DFT results

Compound; Symmetry; Functional; n(Ba 5p) per atom summed over filled states; E_F-referenced center of mass of the occupied Ba 5p partial DOS [eV]; n(Ag 4d) per atom summed over filled states; E_F-referenced center of mass of the occupied Ag 4d partial DOS [eV]; n(Sb 5s) per atom summed over filled states; E_F-referenced center of mass of the occupied Sb 5s partial DOS [eV]
tetragonal Ag3 Ba2 Ca1 Sb4; P-4m2; r2SCAN+rVV10; 6.0; -14.06; 9.9; -4.98; 1.8; -9.27